Simulation summary

At the MACE-MPA-0 (machine-learned potential) level, a neutral zirconium self-interstitial (Zr_i) in K3ZrNb2O9 (space group P-3m1) (30-atom cell, from the pure elements) shows a defect formation energy of -3.39 eV.
At the DFT-r2SCAN level, the (100) surface of SrYAgSe3 (space group P21/m) (8.0 Å film) shows a surface energy of 0.76 J/m2.
According to DFT-PBEsol, a (11-20) slab of ZnMoF6 (space group R-3) (13.0 Å film) has a net moment of 0.25 μB/atom.
At the DFT (LDA) level, a (010) slab of Li3AlGa2O6 (space group Cm) (4.6 Å film) shows an ionization energy of 6.43 eV.
At the PET-MAD-S 1.6 (machine-learned potential) level, Sr2NbN3 (space group C2/c) shows an energy of formation of -1.33 eV/atom.
According to DFT-PBEsol, lithium incorporated on the gold sublattice (LiAu) (site 1 of 2) in Au3Ag (space group I4/mmm) (1 in 24) has a density of states within about 0.4 eV of the Fermi level of 0.282 states/eV per atom.
At the PBEsol0 level, manganese incorporated on the palladium sublattice (MnPd) in L12 Pd3Sn (space group Pm-3m) (1 in 24) (remark: doubtful: the moment doesn't fit the electron count, so bands are partly filled on this k-mesh) shows a calculated gap between filled and empty levels of 0.000 eV, a net spin moment of the cell of 4.75 μB and a largest spin moment on one atom of 4.491 μB.
According to DFT-r2SCAN, SnZrBr6 (space group R-3) has a hole mass (harmonic mean over directions) of 1.289 m_e.